Computed values

r2SCAN run on Ir2PtCuAl8 in P422 finished: lattice parameter a = 5.954 Å, c = 5.261 Å
PBEsol run on MgCd3Zn2S6, (10-10) film, thickness ≈ 12 Å, indexed as {11-20} in the underlying hexagonal cell finished: lattice parameter a = 6.534 Å, b = 6.899 Å, mean distance to the closest neighbouring atom = 2.360 Å, vertical height h between the lowest and highest atoms = 10.51 Å
r2SCAN run on wurtzite-stannite Cu2CdGeS4, Au substituting for Cd (Au_Cd), 1/4 substitution finished: lattice parameter a = 7.663 Å, b = 6.509 Å, c = 6.298 Å, average distance from the dopant site to its 4 nearest neighbors = 2.498 Å, per-atom volume change ΔV/V_0 = -0.791 %
r2SCAN run on Nb2PdSi2 in P4/mbm finished: lattice parameter a = 6.415 Å, c = 3.679 Å, mass per unit volume = 7.643 g/cc, mean distance to the closest neighbouring atom = 2.470 Å, minimum atomic pair distance r_min = 2.340 Å